DFT results

## AuSn(10$\bar{1}$1) [P6$_3$/mmc]/ZnSb$_2$O$_6$(100) [P4$_2$/mnm] stack
r²SCAN+rVV10 with HSE06 band edges results
remark: this method failed a lab check: a barrier's change between two metals on one substrate
n-type Schottky barrier height: -0.195 eV
p-type Schottky barrier height: 3.01 eV